Simulation summary

1. monoclinic HfO2 (space group P21/c), Nb on Hf's site next to Sr on Hf's site, charge -2, spin 1/2, about C1 symmetry, nucleus: O with 1 Nb at 2.04 Å and 2 Hf at 2.06 to 2.12 Å, 2.04 Å from the atom with the most spin: r2SCAN on HSE06 geometries (remark: the sign means little, as η is near 1) ¹⁷O quadrupole coupling constant 1.61 MHz
2. B1 MgO, nearest-neighbor Na(Mg)–Li(Mg) pair, charge -1, spin 1/2, about Cs symmetry, nucleus: O with 4 Mg at 2.03 to 2.16 Å and 1 Na at 2.26 Å, with the most spin: r2SCAN on HSE06 geometries (remark: HSE06, which gave the structure, may spread the hole too far) ¹⁷O quadrupole coupling constant -10.0 MHz, Voronoi spin population of the atom 0.525 electrons
3. ordered Hf0.5Zr0.5O2 (space group Pc), nearest-neighbor N(O)–N(O) pair, polar orthorhombic phase, Hf and Zr in alternate (001) planes, charge -1, spin 1/2, on the O site with 2 Hf and 1 Zr at a mean 2.11 Å and the O site with 2 Hf and 2 Zr at a mean 2.19 Å, about C1 symmetry, nucleus: O with 2 Zr at 2.02 to 2.22 Å and 1 Hf at 2.11 Å, 2.86 Å from the atom with the most spin: DFT-HSE06 (remark: this charge is never the stable one; the sign means little, as η is near 1) ¹⁷O quadrupole coupling constant 1.68 MHz, η_EFG 0.91
4. alpha-quartz SiO2, nearest-neighbor Na(i)–C(O) pair, charge 0, spin 1/2, about C1 symmetry, nucleus: O with 2 Si at 1.61 to 1.62 Å, 2.8 Å from the atom with the most spin: r2SCAN on HSE06 geometries ¹⁷O quadrupole coupling constant -4.96 MHz, Voronoi spin population of the atom 0.026 electrons
5. tetragonal HfSiO4 (space group I4_1/amd), point defect Co(Hf), charge -3, spin 1, about C2v symmetry, nucleus: O with 1 Si at 1.60 Å, 1 Hf at 2.10 Å and 1 Co at 2.15 Å, 2.15 Å from the atom with the most spin, mean of 2 alike: r2SCAN on HSE06 geometries ¹⁷O quadrupole coupling constant -2.33 MHz, Voronoi spin population of the atom 0.011 electrons
6. tetragonal ZrSiO4 (space group I4_1/amd), nearest-neighbor F(O)–F(O) pair, charge +1, spin 1/2, about C2 symmetry, nucleus: O with 1 Si at 1.63 Å and 2 Zr at 2.14 to 2.25 Å, 4.28 Å from the atom with the most spin, mean of 2 alike: r2SCAN on HSE06 geometries (remark: this charge is never the stable one) ¹⁷O quadrupole coupling constant -2.56 MHz, Voronoi spin population of the atom 0.001 electrons
7. c-In2O3, point defect Bi(In), charge +1, spin 1/2, on the In site with 6 O at a mean 2.19 Å, about C2 symmetry, nucleus: O with 3 In at 2.16 to 2.25 Å and 1 Bi at 2.25 Å, 2.25 Å from the atom with the most spin, mean of 2 alike: r2SCAN on HSE06 geometries ¹⁷O quadrupole coupling constant 0.62 MHz, Voronoi spin population of the atom 0.110 electrons
8. tetragonal SrTiO3 (space group I4/mcm), vanadium (V, which isn't a vacancy) on Ti's site, charge -1, spin 1, about C1 symmetry, nucleus: O with 1 Ti at 1.92 Å, 1 V at 1.97 Å and 3 Sr at 2.66 to 2.84 Å, 1.97 Å from the atom with the most spin: r2SCAN on HSE06 geometries (remark: some of the distortion may be the host's own) ¹⁷O quadrupole coupling constant -1.28 MHz, Voronoi spin population of the atom 0.001 electrons
9. zincite (ZnO), nearest-neighbor Li(Zn)–Cu(Zn) pair, charge -1, spin 1/2, about Cs symmetry, nucleus: O with 3 Zn at 1.95 to 1.96 Å and 1 Cu at 2.00 Å, 2.0 Å from the atom with the most spin: DD-PBE0 on HSE06 geometries (remark: the sign means little, as η is near 1) ¹⁷O quadrupole coupling constant -0.86 MHz
10. bixbyite Y2O3, nearest-neighbor Zr(Y)–F(O) pair, charge +1, spin 1/2, on the Y site with 6 O at a mean 2.28 Å, about C1 symmetry, nucleus: O with 4 Y at 2.24 to 2.32 Å, 3.9 Å from the atom with the most spin: r2SCAN on HSE06 geometries ¹⁷O quadrupole coupling constant -0.72 MHz, Voronoi spin population of the atom 0.032 electrons
11. sapphire (Al2O3), point defect Rh(Al), charge -2, spin 1, about C3 symmetry, nucleus: O with 4 Al at 1.80 to 2.08 Å, 4.25 Å from the atom with the most spin, mean of 3 alike: r2SCAN on HSE06 geometries (remark: the sign means little, as η is near 1) ¹⁷O quadrupole coupling constant -2.15 MHz
12. baddeleyite (ZrO2), nearest-neighbor Y(Zr)–Hf(Zr) pair, charge +1, spin 1, about C1 symmetry, nucleus: O with 3 Zr at 2.07 to 2.17 Å, 2.67 Å from the atom with the most spin: r2SCAN on HSE06 geometries ¹⁷O quadrupole coupling constant 1.03 MHz, Voronoi spin population of the atom 0.080 electrons